Computed values

Crystal; Symmetry; Theory; Plasma frequency ω_p [eV]; r.m.s. Fermi speed [×10⁵ m/s]; Product of resistivity and mean free path [×10⁻¹⁶ Ω m²]; Minimum plasma frequency [eV]; Plasma frequency along the direction where it is highest [eV]; ρ × λ (best axis) [×10⁻¹⁶ Ω m²]
CeAu2Cl6; C2/c, no. 15; r²SCAN+rVV10; 0.50; 0.65; 207; 0.04; 0.87; 72.4